| formula | case | theory | remark | result |
|---|---|---|---|---|
| atomic N adsorbed on amorphous SiO2 with 2.1 OSiMe3 and 2.1 OH per nm² | coverage 0.69 per nm² | r2SCAN+rVV10 | distant slab atoms move, so it may depend on the cell's size; one small patch, and a learned potential made the glass; the surface is metastable, as it has a lower form; at best metastable, as a reacted form is lower in r2SCAN+rVV10; a bond of the surface opens | net Bader charge of the adsorbate -0.68 e; VL shift upon adsorption -0.07 eV; absolute Hirshfeld spin moment of the adsorbate 0.66 Bohr magnetons |
| gaseous Ru(Me-amd)(CO) | name: carbonyl(N,N'-dimethylacetamidinato)ruthenium | binary-encounter-Bethe (BEB) theory on Hartree-Fock orbitals with an ωB97M-V threshold | not checked against measurements; Hartree-Fock's electronic state may differ from DFT's | electron-impact ionisation rate coefficient for Maxwellian electrons at kT = 2 eV 1.2e-15 m³/s; electron-impact ionisation rate coefficient for Maxwellian electrons at kT = 3 eV 6.6e-15 m³/s; electron-impact ionisation rate coefficient for Maxwellian electrons at kT = 5 eV 3.4e-14 m³/s; electron-impact ionisation rate coefficient for Maxwellian electrons at kT = 10 eV 1.6e-13 m³/s |
| gaseous C2F5 | name: pentafluoroethyl radical | B2GP-PLYP-D3(BJ)//ωB97X-D3(BJ) | not checked against measurements | IP_vert 10.73 eV; vertical electron affinity (VEA) 0.68 eV; anion vertical detachment energy 2.86 eV |
| Si-I | N on a lattice site, charge -1, C3v symmetry, local vibrational mode: the only one, 2-fold degenerate | RPBE at r2SCAN's lattice | - | ω_harm (64-site cell, 1 k-point) 664 cm⁻¹ |
| bare NiAl(110) surface | surface Ni atom (bonded to 6 Al and 3 Ni, and to C of the adsorbate; 0.1 Å below the adsorbate-free surface's top heavy atom) beside intact adsorbed HCHO, coverage 1.08 per nm² | r2SCAN on r2SCAN+rVV10 geometries | - | ground-state QTAIM charge of Ni -1.24 e; final-state partial charge on Ni from Bader analysis, including the charge of the core hole -0.69 e |
| fluorinated bixbyite Y2O3(111), with 3.1 F per nm² | ligand transfer F* + Si(CH3)4 → CH3* + SiF(CH3)3, which hands CH3 to a top Y atom (originally bonded to 3 O and 3 F), 1.94 nm² cell | HSE06-D3(BJ)//r2SCAN+rVV10 | not checked against measurements | adsorption energy of the reactant in the initial state, negative when bound -0.59 eV; reaction energy at infinite separation of both reactants and products 1.33 eV; energy of reaction from the isolated reactants to the adsorbed products, without desorption 0.14 eV; reaction energy of the product desorption step 1.18 eV |
| 3C-SiC | K dopant on a Si site, charge +1, 2 unpaired electrons | hybrid DFT (HSE06) | - | K self-force constant along the softest principal axis 9.4 eV/Å²; intermediate principal value of the onsite force-constant tensor Φii of the potassium atom 9.4 eV/Å²; on-site force constant of K along the stiffest direction 9.8 eV/Å² |
| gaseous AlH2(NEtMe) | name: (ethylmethylamido)dihydridoaluminium | B2GP-PLYP-D3(BJ)//ωB97X-D3(BJ) | - | IP_vert 8.45 eV |